First-principles data

DFT-HSE06 predicts that zinc-blende Ge0.5Si0.5 has a computed band gap Eg of 1.10 eV. In the lab, Ge0.5Si0.5 (alloy, amorphous) shows an optical gap of 1.45 eV (film, hydrogenated a-Si,Ge:H, about 50 at.% Ge, glow discharge, Tauc plot). r2SCAN, harmonic predicts that Ac3Pt8Au in R3m has a highest frequency in the r²SCAN phonon dispersion of 190 cm^-1, an ω_min at cell-doubling q-points (r2SCAN, negative if imaginary) of 20 cm^-1, an ω_upper/ω_lower of the lowest phonon gap (r2SCAN, 1 if none) of 1.04, a one-dimensional root-mean-square displacement of platinum at 0 K from r2SCAN of 0.03206 Å, a platinum mean force constant ⟨F⟩ calculated with r2SCAN of 135 N/m and a one-dimensional root-mean-square displacement of platinum at 298 K from r2SCAN of 0.083 Å. HSEsol, of the electrons alone, at long wavelengths gives ordered ZnTe0.25S0.75 in Pmn2_1 a refractive index anisotropy (Δn) of 0.037 and an index of refraction (n) of 2.415. r2SCAN+rVV10 predicts that the (101) facet of Al2Cu2Se3Te in C2 has an E_surf of 0.61 J/m2. r2SCAN+rVV10 predicts that the (101) facet of Ag8Se in I4/mmm has an E_surf of 0.95 J/m2. DFT-r2SCAN gives Ga2GeTe in I-42d a hydrostatic charge constant (dh) of 0.0 pC/N, a maximum shear-mode piezoelectric charge coefficient of 9.6 pC/N and a largest squared coupling factor of the thickness-shear mode of 2.4 %. DFT-r2SCAN gives Sr2Ge in Fm-3m a total magnetic moment per atom of 0.00 μB/atom. r2SCAN's bands fitted to HSE06's (with spin-orbit coupling) gives Al2CS in P-3m1 (temperature: 900, bands: hse06, carriers: holes, doping: 19) a HSE06+SOC band gap of the bands used of 3.36 eV.